With r2SCAN, we obtain for a neutral zinc-on-antimony antisite defect (5-fold site) in Ti2ZnSb3 [#115] (periodic cell with 24 atoms) an electronic DOS in a window of about ±0.4 eV centered on the Fermi energy of 0.648 states/eV per atom.
Calculations on substitutional zirconium on the molybdenum site in gamma-MoC [#187] (1/18 substitution) with HISS yield an electronic DOS in a window of about ±0.4 eV centered on the Fermi energy of 0.194 states/eV per atom.
Calculations on In3Se4 [#166] with r2SCAN yield an electronic DOS in a window of about ±0.4 eV centered on the Fermi energy of 0.192 states/eV per atom.
With TM, we obtain for the neutral gold vacancy (site 4 of 4) in Au8In3 [#12] (periodic cell with 33 atoms) an electronic DOS in a window of about ±0.4 eV centered on the Fermi energy of 0.314 states/eV per atom.